Calculated properties

Formula & Space group & Theory & Result \\
\hline
GaAu$_{11}$Y & C2/m & DFT-r2SCAN & zz component of the Y electric-field-gradient tensor in its principal axis system -1.58 ×10²¹ V/m²; η$_Q$(Y) 0.25; zz component of the Ga electric-field-gradient tensor in its principal axis system -8.85 ×10²¹ V/m²; η$_Q$(Ga) 0.15; absolute value of the nuclear quadrupole coupling constant of gallium 36.6 MHz; highest NQR transition frequency for Ga 18.4 MHz \\
Ni5CuZn4 & P4/mmm & DFT-r2SCAN & zz component of the Cu electric-field-gradient tensor in its principal axis system 0.70 ×10²¹ V/m²; η$_Q$(Cu) 0.00; absolute value of the nuclear quadrupole coupling constant of copper 3.73 MHz; highest NQR transition frequency for Cu 1.87 MHz \\
Ga$_3$Rh$_4$Y$_2$Ge & P$\bar{4}$m2 & DFT-r2SCAN & zz component of the Y electric-field-gradient tensor in its principal axis system -0.34 ×10²¹ V/m²; η$_Q$(Y) 0.29; zz component of the Ge electric-field-gradient tensor in its principal axis system -1.63 ×10²¹ V/m²; η$_Q$(Ge) 0.00; absolute value of the nuclear quadrupole coupling constant of germanium 7.73 MHz; highest NQR transition frequency for Ge 1.29 MHz \\
Sn$_2$CaSb$_2$ & Cmcm & r²SCAN+rVV10 & zz component of the Ca electric-field-gradient tensor in its principal axis system 0.51 ×10²¹ V/m²; η$_Q$(Ca) 0.24; absolute value of the nuclear quadrupole coupling constant of calcium 0.506 MHz; highest NQR transition frequency for Ca 0.108 MHz \\
CuAg$_2$SrF$_6$ & P2$_1$/c & r²SCAN+U & zz component of the Cu electric-field-gradient tensor in its principal axis system -25.0 ×10²¹ V/m²; η$_Q$(Cu) 0.17; absolute value of the nuclear quadrupole coupling constant of copper 133 MHz; highest NQR transition frequency for Cu 66.8 MHz \\
Zn$_2$Cu$_2$CaBa & P$\bar{3}$m1 & DFT-r2SCAN & zz component of the Ba electric-field-gradient tensor in its principal axis system -10.9 ×10²¹ V/m²; η$_Q$(Ba) 0.00; absolute value of the nuclear quadrupole coupling constant of barium 62.4 MHz; highest NQR transition frequency for Ba 31.2 MHz; zz component of the Ca electric-field-gradient tensor in its principal axis system 0.18 ×10²¹ V/m²; η$_Q$(Ca) 0.00 \\
Bi$_4$GaBa$_4$ & P4$_2$/nmc & r²SCAN+rVV10 & zz component of the Ba electric-field-gradient tensor in its principal axis system -3.37 ×10²¹ V/m²; η$_Q$(Ba) 0.80; absolute value of the nuclear quadrupole coupling constant of barium 19.2 MHz; highest NQR transition frequency for Ba 10.6 MHz; zz component of the Ga electric-field-gradient tensor in its principal axis system 0.61 ×10²¹ V/m²; η$_Q$(Ga) 0.00 \\
Cu2MgMn4(PO4)6 & P1 & r²SCAN+U & zz component of the Mg electric-field-gradient tensor in its principal axis system -2.10 ×10²¹ V/m²; η$_Q$(Mg) 0.25; absolute value of the nuclear quadrupole coupling constant of magnesium 10.1 MHz; highest NQR transition frequency for Mg 3.00 MHz \\
MnSr$_2$O$_3$Br & P4/nmm & r²SCAN+U+rVV10 & zz component of the Mn electric-field-gradient tensor in its principal axis system -3.87 ×10²¹ V/m²; η$_Q$(Mn) 0.00; absolute value of the nuclear quadrupole coupling constant of manganese 30.9 MHz; highest NQR transition frequency for Mn 9.27 MHz; zz component of the Br electric-field-gradient tensor in its principal axis system 2.04 ×10²¹ V/m²; η$_Q$(Br) 0.00 \\
BaYIn2 & P4/mmm & DFT-r2SCAN & zz component of the In electric-field-gradient tensor in its principal axis system 0.32 ×10²¹ V/m²; η$_Q$(In) 0.00; absolute value of the nuclear quadrupole coupling constant of indium 5.99 MHz; highest NQR transition frequency for In 0.998 MHz \\
C$_6$H$_{20}$CuN$_4$O$_6$ & P$\bar{1}$ & r²SCAN+rVV10 & zz component of the Cu electric-field-gradient tensor in its principal axis system -7.56 ×10²¹ V/m²; η$_Q$(Cu) 0.19; absolute value of the nuclear quadrupole coupling constant of copper 40.2 MHz; highest NQR transition frequency for Cu 20.2 MHz \\
BiLa$_3$Cs$_4$S$_8$ & R$\bar{3}$m & r²SCAN+rVV10 & zz component of the La electric-field-gradient tensor in its principal axis system 6.91 ×10²¹ V/m²; η$_Q$(La) 0.07; absolute value of the nuclear quadrupole coupling constant of lanthanum 34.4 MHz; highest NQR transition frequency for La 7.38 MHz; zz component of the Bi electric-field-gradient tensor in its principal axis system -4.89 ×10²¹ V/m²; η$_Q$(Bi) 0.00 \\